First-principles data

| Formula | Space group | Case | Theory | Remark | Work function φ [eV] |
|---|---|---|---|---|---|
| Nb₂CSe₂ | - | 2D slab | HISS | doubtful | 5.33 |
| orthorhombic Mo₃Ag | Cmmm | (010) surface, 4.3 Å film | PBEsol | - | 4.53 |